HSE06 gives the point defect Ga_Be in wurtzite beryllia (q = +1) a distance from Ga to O (the 3 nearest O) of 1.80 Å, a stretching force constant between Ga and O (the 3 nearest O) of 17.7 eV/Å², a distance from Ga to O (the 4th nearest O) of 1.81 Å and a stretching force constant between Ga and O (the 4th nearest O) of 15.8 eV/Å².
GGA-PBEsol gives the point defect Ga_Zn in zinc(II) oxide (q = +1) a distance from Ga to O (the 4 nearest O) of 1.88 Å and a stretching force constant between Ga and O (the 4 nearest O) of 9.8 eV/Å².
HSE06 predicts that the point defect Ga_Sn in rutile stannic oxide (q = -1) has a distance from Ga to O (the 4 nearest O) of 2.02 Å, a stretching force constant between Ga and O (the 4 nearest O) of 2.2 eV/Å², a distance from Ga to O (the 5th to 6th nearest O) of 2.02 Å and a stretching force constant between Ga and O (the 5th to 6th nearest O) of 1.9 eV/Å².
GGA-PBEsol gives the point defect Ga_In in cubic indium(III) oxide (In(S₆) site, q = 0) a distance from Ga to O (the 6 nearest O) of 2.05 Å and a stretching force constant between Ga and O (the 6 nearest O) of 1.5 eV/Å².